Simulation summary

Within HSE12, the orthorhombic CrAsTe(100) surface in Pca21 (slab thickness = 9.4 Å) is found to have a maximum site-projected spin moment of 3.368 μB.

Within r2SCAN+SOC, rhenium at the titanium position (ReTi) in anti-CdI2-type Ti2O (1/18 substitution) is found to have a DOS near EF (about ±0.4 eV) of 0.412 states/eV per atom.

Within HSE06, the orthorhombic CdCa2O3(001) surface in Immm (slab thickness = 5.0 Å) is found to have a theoretical direct gap Eg,dir of 1.747 eV.

Within PBEsol, the monoclinic In2AgTe3I(010) surface in Cm (slab thickness = 8.9 Å) is found to have a theoretical electronic band gap of 0.79 eV.

Within vdW-DF2, a neutral silicon vacancy defect (VSi) (5-fold site) in tetragonal FeBaSi3 in I4mm (25-atom simulation cell) is found to have a DOS near EF (about ±0.4 eV) of 0.745 states/eV per atom, a spin polarization P close to the Fermi level of -37.03 %, a net spin magnetization integrated over the cell of 5.931 μB and a maximum site-projected spin moment of 2.020 μB.

Within LDA, a neutral N interstitial in SrMg11Ni in P-1 (26-atom cell, from the pure elements) (remark: doubtful: it includes the strain energy of another functional's geometry) is found to have a formation enthalpy of -1.70 eV.

Within r²SCAN, a neutral tin vacancy defect (VSn) in cubic SnZnCa in F-43m (24-atom host supercell, chemical potentials taken from the elemental phases) is found to have a formation enthalpy of 2.83 eV.

Within HSE06, the rhombohedral Zn2Hg2MgTe5(11-20) surface in R3m (slab thickness = 4.5 Å) is found to have an E_vac − E_VBM of 5.84 eV.